NaLiS2 (P3m1), +0.5% biaxial strain in the (0001) plane by PBE => calculated minimum direct band gap 1.178 eV
SrPbY4O8 (Amm2, orthorhombic) by MACE-MPA-0 (machine-learned potential) (remark: without LO-TO splitting) => highest phonon wavenumber at q = 0 (without LO–TO splitting) 552 1/cm
hafnium(III) nitride (Fm-3m, cubic), using the NbN cell parameters by LDA => density of states within about 0.2 eV of the Fermi energy 0.276 states/eV per atom, avg. Fermi velocity vF 11.78 10⁵ m/s
Li2BiVS6 (R-3, rhombohedral) by PBEsol => ΔEf -0.5 eV/atom
CoWP (Pnma, orthorhombic), +2.4% shear, axes [010] and [001] by LDA => density of states within about 0.4 eV of the Fermi energy 0.610 states/eV per atom
thortveitite-type Mg2As2O7 (C2/m), +1% biaxial strain in the (001) plane by PBE => strain energy Es 0.966 meV/atom, average in-plane normal stress (+ tensile, − compressive) 1.383 GPa
TaTiRu2 (P4/mmm), +1.5% shear strain between [110] and [001] by PBE => avg. Fermi velocity vF 3.285 10⁵ m/s, strain energy Es 0.972 meV/atom, shear stress τ 1.365 GPa
ordered Cd0.5Hg0.5S (P3m1, trigonal), (0001) biaxial strain, ε = -0.75% by PET-OMAD-S (machine-learned potential) (remark: without LO-TO splitting) => highest phonon wavenumber at q = 0 (without LO–TO splitting) 293 1/cm